Task: estimate the LAK on r²SCAN geometries result for an O atom (bonded to 3 In and 1 Zn; 2.79 Å from the defect) at interstitial H (charge +1; as a hydroxyl; nearest metals In at 2.6 Å, In at 2.7 Å, In at 2.8 Å, In at 2.9 Å and In at 3.1 Å) in amorphous indium zinc oxide with an atomic In:Zn ratio of 5:1 (remark: such values missed their lab check; a learned potential made the glass).
Answer: ¹⁷O quadrupole coupling C_Q (eQV_zz/h) -2.08 MHz

Q: What does r²SCAN on r²SCAN+rVV10 geometries give for the reaction Si-O + HCl → Si-Cl + H-O of one molecule with one Si-O bond in amorphous HfSiO4 network (averaged over 3 representative bonds) (remark: the same calculation in r2SCAN+rVV10 missed its lab check on reaction energies; a learned potential made the glass; the search is unsure in glasses with a metal; many such bonds gave no path; at some sites the attacked bond doesn't fully break)?
A: The reaction energy relative to the gas-phase molecule and the pristine glass (negative = exothermic) is 1.49 eV.